crystal  space group  theory  result
rhombohedral Sc$_3$Al$_5$O$_{12}$  R-3  r²SCAN  D$_{calc}$ 3.97 g/cm^3; decomposition energy (negative if stable) 74 meV/atom; atomization energy per atom 6.65 eV/atom
monoclinic Ca$_2$Zr$_3$O$_8$  C2/m  r²SCAN  D$_{calc}$ 4.30 g/cm^3; decomposition energy (negative if stable) 59 meV/atom; atomization energy per atom 6.95 eV/atom
trigonal BiPd$_2$Te$_3$  P-3m1  r²SCAN+rVV10  D$_{calc}$ 8.87 g/cm^3; decomposition energy (negative if stable) 22 meV/atom; atomization energy per atom 3.49 eV/atom; electronic DOS g(E$_F$) 0.508 per eV per atom
orthorhombic CaMnSnO$_4$  Pnma  r²SCAN+U  D$_{calc}$ 5.23 g/cm^3; decomposition energy (negative if stable) 113 meV/atom